Simulation summary

Within DFT (LDA), yttrium hexaboride (#221) is found to have a lattice parameter a of 4.041 angstrom. Measurements on it find a = 4.102 Å (CaB6 type, single crystal, X-ray diffraction).